DFT-HSE06 gives ZnN (F4̄3m, no. 216) (with the lattice vectors of CoN) a density of states within about 0.2 eV of the Fermi level of 0.469 states/eV per atom and a mean Fermi velocity of 7.368 10⁵ m/s.

DFT-r2SCAN gives Zr₂W₃Ni (C2, no. 5) (8 GPa) a density of states within about 0.2 eV of the Fermi level of 0.892 states/eV per atom.

DFT-r2SCAN predicts that Ag₄Au₅Zn (P2/m, no. 10) (uniaxially strained by +0.5% along [100]) has a density of states within about 0.2 eV of the Fermi level of 0.262 states/eV per atom.

optB88-vdW predicts that Mo2W5 (R-3m) has a density of states within about 0.2 eV of the Fermi level of 0.530 states/eV per atom.